DFT results

According to DD-r2SCANH with spin-orbit coupling, wurtzite GaN (space group P63mc) has a calculated bandgap of 3.6 eV. In the lab, it shows a band gap of 3.3 eV (wurtzite). According to hybrid DFT (HSE06), Cu₃VTeS₃ (space group R3m, rhombohedral) has a calculated bandgap of 1.6 eV. At the GW (G0W0@r2SCAN) level, K2PdP2 (space group Cmcm) (start: r²SCAN) shows a calculated bandgap of 1.7 eV. At the hybrid DFT (HSE06) level, Li₂SrCa₂Ge₂Te₄Se₂ (space group R3̄m, rhombohedral) shows a calculated bandgap of 2.0 eV. At the DFT (r2SCAN) level, NbVO5 (space group Pnma) shows a calculated bandgap of 2.3 eV. According to hybrid DFT (HSE06), Ra₂PbTiO₆ (space group Fm3̄m, cubic) has a calculated bandgap of 2.6 eV. At the DFT (r2SCAN) level, Rh₃Bi₂S₂ (space group R3̄m, rhombohedral) shows a calculated bandgap of 0.0 eV. At the DFT (r2SCAN) level, TaSi2 (space group Cccm) shows a calculated bandgap of 0.0 eV. Experiment gives TaSi2 (P6222) a band gap of 0 eV (a metal, no gap).